O interstitial near the amorphous HfO₂/amorphous In₂O₃ interface, a-HfO₂ side, 2.5 Å from interface 1, nearest neighbors 2 Hf and 1 O (q = +2), 3 Hf (q = -2) by HSE06 (remark: one site in one model; shallow levels aren't counted; includes a wider rearrangement of the stack; the defect moves or rebonds away from this site; its depth differs with its charge) -> energetically favored charge state with the Fermi level at the top of the valence band of amorphous In₂O₃ 2 e, stable charge state with the Fermi level at the conduction band minimum of a-In₂O₃ -2 e